First-principles data

Calculations on Sr24Hf6O35S in P1 with DFT (r2SCAN) yield a calculated E_gap of 3.93 eV.

Calculations on Cs2SbF5 in Cmcm, no. 63 with r²SCAN+rVV10 yield a crystal density of 4.90 g/cm³, a formation energy ΔEcp relative to the most competing phases of -67 meV/atom and an E_coh per atom of 3.99 eV per atom.

With the study of a defect (r²SCAN+rVV10, against HSE06's band edges, with one trapped carrier's self-interaction removed), we obtain for Na on Cd's site in MgCd3S4 in P-43m a ΔHf of the defect at EF = E_VBM + Eg/2 in its most favorable growth limit of 0.71 eV.

With DFT (r2SCAN), we obtain for Sc2Mg2Cu in I4/mmm a shear modulus of 34 GPa and an elastic modulus (E) of 86 GPa.